DFT results

In2Sn2S5 in C2/m
functional: r²SCAN+rVV10
ρ: 4.84 g/cm^3
decomposition energy (negative if stable): 73 meV/atom
cohesive energy Ec: 3.66 eV/atom

AgGaSiO5 in P4/nmm, no. 129
functional: r²SCAN
E_f: -1.52 eV/atom

Tl2SnCl6 in Fm-3m, no. 225
functional: r²SCAN
bulk modulus B: 18 GPa

InGeSb in I4/mmm, no. 139
functional: r²SCAN+rVV10
E_f: 0.19 eV/atom